1. MgCd2SSe2 (Cm, No. 8), Bi-for-Se substitution (site 4 of 4), substituted fraction x = 1/12: MACE-MPA-0 (machine-learned potential) substitutional energy 2.6 eV
2. SrSb2Se4 (Fdd2, No. 43), P-for-Se substitution (4-fold site), substituted fraction x = 1/16: HSE06 theoretical maximum bandgap in the neighbourhood of the Fermi energy 1.303 eV, theoretical energy of the lowest unoccupied state relative to the highest occupied state 0.000 eV
3. Cu2GeS2Te (Imm2, No. 44), (1 0 0) surface, 3.9 Å thick: HLE16 ionization energy 6.4 eV
4. TiNi3Si8 (R-3m, No. 166): MACE-MPA-0 (machine-learned potential) elastic tensor component C44 63.06 GPa, νH 0.328
5. SnSi5C6 (Pmm2, No. 25): DD-PBE0 theoretical maximum bandgap in the neighbourhood of the Fermi energy 1.767 eV, theoretical energy of the lowest unoccupied state relative to the highest occupied state 1.767 eV
6. AuZn5 (P21/m, No. 11), (0 1 0) surface, 4.0 Å thick: HSE12s theoretical VBM–CBM gap 0.0 eV
7. Hf2Te3 (R-3, No. 148), Se-for-Te substitution, substituted fraction x = 1/18: HSE06 (remark: doubtful: it includes the strain energy of another functional's geometry) substitutional energy -0.7 eV
8. MgTi4O8 (F-43m), (001) surface, 12.6 Å film: HSE06 workfunction 3.1 eV
9. Cu2As2ClF9 (P1, No. 1), intermediate pair: LDA (remark: not the ground state) total spin moment ms of the cell 0.000 μ_B, max. atomic spin moment ms 0.000 μ_B
10. K3AuSn4 (Pmmn, No. 59), Sb-for-Sn substitution (site 2 of 2), substituted fraction x = 1/16: HSE06 (remark: doubtful) theoretical maximum bandgap in the neighbourhood of the Fermi energy 0.346 eV
11. BaCa2P2 (P-3m1), neutral Ba vacancy, 45-atom cell: LDA theoretical maximum bandgap in the neighbourhood of the Fermi energy 1.420 eV, theoretical energy of the lowest unoccupied state relative to the highest occupied state 0.000 eV
12. half-Heusler TiPtGe, Na-for-Pt substitution, substituted fraction x = 1/8: HSE06 (remark: doubtful: it includes the strain energy of another functional's geometry) substitutional energy 7.5 eV
13. BaAs2Te2Se6 (P-1, No. 2), (1 1 0) surface, 8.6 Å thick: HSE06 theoretical lowest direct bandgap 1.804 eV
14. CaZnAl (C2/m, No. 12), Au-for-Zn substitution, substituted fraction x = 1/12: r2SCAN substitutional energy -1.1 eV
15. SrCaY4S8 (R3m, No. 160): r2SCAN theoretical maximum bandgap in the neighbourhood of the Fermi energy 2.858 eV, theoretical energy of the lowest unoccupied state relative to the highest occupied state 2.858 eV
16. BaRh2In (R-3m), (11-20) surface, 11.5 Å film: r2SCAN ⟨dNN⟩ 2.690 Å, film thickness t from the outermost nuclear positions 9.745 Å, minimum interatomic distance 2.563 Å
17. TiNbAlN (P-6m2, No. 187), (11-20) surface, 4.5 Å thick: r²SCAN+SOC specific surface energy 2.3 J/m2
18. SnGeSi4N8 (I-4, No. 82), neutral Si self-interstitial, supercell size: 56 atoms: HSE06 theoretical maximum bandgap in the neighbourhood of the Fermi energy 1.915 eV, theoretical energy of the lowest unoccupied state relative to the highest occupied state 1.915 eV
19. ZrTiAs, slab model of the (100) surface, ~8 Å thick: r2SCAN DOS near EF (about ±0.2 eV) 0.949 states/eV per atom
20. Ta2O5 (Pmmn), Sn substituting for Ta, 12.5% Sn: HSE06 (remark: doubtful: the moment doesn't fit the electron count, so bands are partly filled on this k-mesh) theoretical maximum bandgap in the neighbourhood of the Fermi energy 3.111 eV, theoretical energy of the lowest unoccupied state relative to the highest occupied state 0.000 eV, total spin moment ms of the cell 0.777 μ_B, max. atomic spin moment ms 0.133 μ_B; vs lab value: undoped Ta2O5 (phase not stated): band gap 3.9 eV
21. LaNiRuGe2 (I-4m2, No. 119), (1 0 0) surface, 6.1 Å thick: SOGGA (remark: doubtful: it includes the strain energy of another functional's geometry) specific surface energy 1.7 J/m2
22. SrCuCo2F8 (Cmmm, No. 65), (1 0 0) surface, 10.2 Å thick: r²SCAN+rVV10 ionization energy 5.8 eV
23. Pd2CuAs (Fm-3m, No. 225): HISS DOS near EF (about ±0.4 eV) 0.302 states/eV per atom
24. In5AsSb4 (R-3m, No. 166), (11-20) surface, 4.2 Å thick: HSE12s (remark: doubtful: it includes the strain energy of another functional's geometry) specific surface energy 0.2 J/m2